Task: estimate the LAK + Boltzmann transport with a constant relaxation time result for orthorhombic intermetallic Ca$_2$Ag$_7$ (Cmcm) (DFT-r2SCAN optimised structure, b$_0$ < a$_0$ < c$_0$) (remark: the same calculation in r2SCAN missed its lab check on Hall coefficients for a constant mean free path).
Answer: ordinary weak-field Hall coefficient at 295 K (negative if electron-like) (field along a) 3.00 ×10⁻¹⁰ m³/C, ordinary weak-field Hall coefficient at 295 K (negative if electron-like) (field along b) 2.80 ×10⁻¹⁰ m³/C, ordinary weak-field Hall coefficient at 295 K (negative if electron-like) (field along c) 5.51 ×10⁻¹⁰ m³/C and ordinary weak-field Hall coefficient at 295 K (negative if electron-like) (averaged over directions) 3.77 ×10⁻¹⁰ m³/C

Q: What does HSE06 + Boltzmann transport with a constant relaxation time give for orthorhombic strontium nickel phosphide SrNi$_5$P$_3$ (Cmcm) (r2SCAN cell and atomic positions, with b > c > a) (remark: the same calculation in r2SCAN missed its lab check on Hall coefficients for a constant mean free path; a component's sign depends on the scattering that is assumed)?
A: The ordinary weak-field Hall coefficient at 295 K (negative if electron-like) (field along a) is 3.97 ×10⁻¹⁰ m³/C, the ordinary weak-field Hall coefficient at 295 K (negative if electron-like) (field along b) is 0.184 ×10⁻¹⁰ m³/C, the ordinary weak-field Hall coefficient at 295 K (negative if electron-like) (field along c) is 0.159 ×10⁻¹⁰ m³/C and the ordinary weak-field Hall coefficient at 295 K (negative if electron-like) (averaged over directions) is 1.44 ×10⁻¹⁰ m³/C.

Task: estimate the PBEsol + Boltzmann transport with a constant relaxation time result for K (Im-3m) (r2SCAN structure) (remark: the same calculation in r2SCAN missed its lab check on Hall coefficients for a constant mean free path).
Answer: ordinary weak-field Hall coefficient at 295 K (negative if electron-like) -4.78 ×10⁻¹⁰ m³/C

Q: What does r2SCAN + Boltzmann transport with a constant mean free path give for A15 AlMo$_3$ (r2SCAN-relaxed structure) (remark: this method missed its lab check; the mean Hall coefficient's sign depends on the scattering that is assumed)?
A: The ordinary weak-field Hall coefficient at 295 K (negative if electron-like) is -1.80 ×10⁻¹⁰ m³/C.

Q: What does r2SCAN + Boltzmann transport with electron-phonon scattering give for fluorite-type NbH2 (Fm-3m) (remark: this method missed its lab check on Hall coefficients for a constant mean free path)?
A: The ordinary weak-field Hall coefficient at 295 K (negative if electron-like) is -1.97 ×10⁻¹⁰ m³/C and the phonon-limited Hall mobility at 295 K is 15 cm²/(V s).

Task: estimate the r2SCAN + Boltzmann transport with electron-phonon scattering result for hexagonal zirconium indium nitride Zr$_2$InN (P6$_3$/mmc) (remark: this method missed its lab check on Hall coefficients for a constant mean free path).
Answer: ordinary weak-field Hall coefficient at 295 K (negative if electron-like) (field along a) -7.07 ×10⁻¹⁰ m³/C, ordinary weak-field Hall coefficient at 295 K (negative if electron-like) (field along c) -4.11 ×10⁻¹⁰ m³/C, ordinary weak-field Hall coefficient at 295 K (negative if electron-like) (averaged over directions) -6.08 ×10⁻¹⁰ m³/C and phonon-limited Hall mobility at 295 K (from the means over directions) 20 cm²/(V s)

Q: What does r2SCAN + Boltzmann transport with a constant relaxation time give for AuBe (P213) (r2SCAN structure) (remark: this method missed its lab check on Hall coefficients for a constant mean free path; the mean Hall coefficient's sign depends on the scattering that is assumed)?
A: The ordinary weak-field Hall coefficient at 295 K (negative if electron-like) is -0.071 ×10⁻¹⁰ m³/C.

Task: estimate the PBEsol + Boltzmann transport with a constant relaxation time result for orthorhombic lutetium osmium boride LuOsB$_2$ (Pnma) (DFT-r2SCAN optimised structure, b$_0$ < a$_0$ < c$_0$) (remark: the same calculation in r2SCAN missed its lab check on Hall coefficients for a constant mean free path; a component's sign depends on the scattering that is assumed).
Answer: ordinary weak-field Hall coefficient at 295 K (negative if electron-like) (field along a) -15.3 ×10⁻¹⁰ m³/C, ordinary weak-field Hall coefficient at 295 K (negative if electron-like) (field along b) -2.15 ×10⁻¹⁰ m³/C, ordinary weak-field Hall coefficient at 295 K (negative if electron-like) (field along c) -3.39 ×10⁻¹⁰ m³/C and ordinary weak-field Hall coefficient at 295 K (negative if electron-like) (averaged over directions) -6.95 ×10⁻¹⁰ m³/C